DFT results

SiCl3CH3 adsorbed on Mo(110) by r²SCAN+rVV10//rev-vdW-DF2 (remark: the same calculation in rev-vdW-DF2 missed its lab check on binding energies) -> harmonic free energy of adsorption at 10 Pa (200 °C) 0.41 eV, harmonic free energy of adsorption at 10 Pa (300 °C) 0.65 eV, harmonic free energy of adsorption at 10 Pa (400 °C) 0.89 eV